First-principles data

crystal	symmetry	functional	remark	result
orthorhombic Pd3Ni2MnGe3	Amm2	SevenNet-0 (machine-learned potential)	-	G_VRH 20.58 GPa; Young's modulus (Voigt–Reuss–Hill average) 58.27 GPa; max. Γ phonon freq. (computed cell) 230.1 cm⁻¹; Hill-averaged Poisson ratio 0.416; speed of sound (longitudinal, polycrystalline) 3.949 km s⁻¹; transverse sound velocity v_t of the polycrystalline aggregate 1.500 km s⁻¹
trigonal YbMg2SbBi	P3m1	PBE	4f levels left out	G_VRH 25.77 GPa; Young's modulus (Voigt–Reuss–Hill average) 63.24 GPa; C11 75.71 GPa; C12 25.38 GPa; C13 20.36 GPa
InGa2Sb3	I-4m2	LDA	doubtful	G_VRH 26.03 GPa; Young's modulus (Voigt–Reuss–Hill average) 66.96 GPa; C11 88.05 GPa; C12 28.68 GPa; C13 39.32 GPa; C33 78.80 GPa
BiSi2TaO8	I-4m2	MACE-MPA-0 (machine-learned potential)	-	G_VRH 68.18 GPa; Young's modulus (Voigt–Reuss–Hill average) 182.9 GPa; C11 315.6 GPa; C12 85.07 GPa; C13 136.4 GPa; C33 414.8 GPa
monoclinic HgCd4MgSeS5	Cm	SevenNet-0 (machine-learned potential)	-	G_VRH 13.92 GPa; Young's modulus (Voigt–Reuss–Hill average) 38.14 GPa; max. Γ phonon freq. (computed cell) 313.5 cm⁻¹; energy of mixing ΔE_mix (reference states: MgCd4HgSe6 and MgCd4HgS6, both in space group Cm) 7.103 meV per atom; Hill-averaged Poisson ratio 0.370; speed of sound (longitudinal, polycrystalline) 3.764 km s⁻¹
CdZn5S4Te2	Cm	Stillinger-Weber (force field)	-	G_VRH 33.43 GPa; Young's modulus (Voigt–Reuss–Hill average) 88.20 GPa
cubic TlLi3Te3	Pm-3m	PET-MAD-S 1.6 (machine-learned potential)	-	G_VRH 12.79 GPa; Young's modulus (Voigt–Reuss–Hill average) 33.08 GPa; C11 54.94 GPa; C12 12.64 GPa; C44 9.02 GPa; Hill-averaged Poisson ratio 0.294
marcasite-type RuP2	Pnnm	PET-OMat-S (machine-learned potential)	-	G_VRH 135.0 GPa; Young's modulus (Voigt–Reuss–Hill average) 327.2 GPa; Hill-averaged Poisson ratio 0.212; speed of sound (longitudinal, polycrystalline) 7.763 km s⁻¹; transverse sound velocity v_t of the polycrystalline aggregate 4.693 km s⁻¹; elastic Debye temperature θ_D 630.2 K